Calculated properties

PBE gives ScLuAl₂O₆ (Pmma, No. 51) (external pressure of 4 GPa) a longest distance from O to its first shell of neighbours of 2.129 Å and a change in volume of -2.052 %.
LDA gives Nb3CP2 (P-3m1) a density of states within about 0.4 eV of the Fermi level of 0.672 states/eV per atom.